Crystal & Space group & Method & Formation energy per atom [eV atom⁻¹] \\
\hline
Bi2MnFeO6 & R3 & GGA-PBEsol & -1.40 \\